1. β-Ga2O3 (010), clean surface, reaction GaCl3(PEt3)2* + 3 H* (on O) → Ga vacancy holding 3 H + GaCl3(PEt3)2(g) at a top Ga atom (originally bonded to 3 O), A = 1.37 nm² per surface cell: ωB97M-V//r²SCAN+rVV10 (remark: not checked against measurements; a state may be metastable; crowded by its periodic images; the surface is metastable, as it has a lower form) desorption energy of the etch product 3.16 eV
2. ZnF2(110), reaction Zn(OH)* + F* → Zn vacancy + ZnF(OH)(g) at a top Zn atom (originally bonded to 5 F), A = 1.65 nm² per surface cell: HSE06-D3(BJ)//r²SCAN+rVV10 (remark: not checked against measurements) desorption energy of the etch product 3.85 eV
3. CoO (100) surface, no adsorbates, reaction CoCl2(CO)2* + 2 H* (on O) → Co vacancy holding 2 H + CoCl2(CO)2(g) at a top Co atom (originally bonded to 5 O), A = 1.42 nm² per surface cell: HSE06-D3(BJ)//r²SCAN+rVV10 (remark: not checked against measurements; a state is an ion pair, not a neutral adsorbed molecule; a state may be metastable; a structure isn't fully relaxed; another spin state is close in energy; its electronic state is in doubt) desorption energy of the etch product 1.61 eV
4. β-ZrF4(-111) slab, reaction ZrI4* → Zr vacancy + ZrI4(g) at a top Zr atom (originally bonded to 6 F), A = 1.80 nm² per surface cell: RPBE//r²SCAN+rVV10 (remark: not checked against measurements) desorption energy of the etch product -1.44 eV
5. fluorinated α-Al2O3(0001) with 15.3 F/nm², reaction Al(CF3COO)3* → Al vacancy + Al(CF3COO)3(g) at a top Al atom (originally bonded to 3 O and 3 F), A = 1.37 nm² per surface cell: r²SCAN+rVV10 (remark: not checked against measurements) desorption energy of the etch product 3.45 eV
6. LaCl3(10-10), reaction La(dmae)* + 2 Cl* → La vacancy + LaCl2(dmae)(g) (dmae = 2-dimethylaminoethoxide) at a top La atom (originally bonded to 8 Cl), A = 1.96 nm² per surface cell: HSE06-D3(BJ)//r²SCAN+rVV10 (remark: not checked against measurements) desorption energy of the etch product 5.02 eV
7. fluorinated (-111) facet of m-ZrO2 carrying 18.0 F per square nanometre, reaction Zr(HCOO)3* + F* → Zr vacancy + ZrF(HCOO)3(g) at a top Zr atom (originally bonded to 6 F; already out on the surface, 6.4 Å from its lattice site), rebuilt surface, 1.33 nm² simulation cell: rev-vdW-DF2//r²SCAN+rVV10 (remark: not checked against measurements; includes a rearrangement of the surface; the surface has many rebuilt forms, and lower ones may exist; the surface is metastable, as it has a lower form) desorption energy of the etch product 2.96 eV
8. ScF3(100) slab at its fivefold-coordinated site, reaction Sc(NH2)3* → Sc vacancy + Sc(NH2)3(g) at a top Sc atom (originally bonded to 5 F), A = 1.62 nm² per surface cell: rev-vdW-DF2//r²SCAN+rVV10 (remark: not checked against measurements; a state may be metastable; includes a rearrangement of the surface; the vacancy's form may be peculiar to r2SCAN+rVV10) desorption energy of the etch product 5.40 eV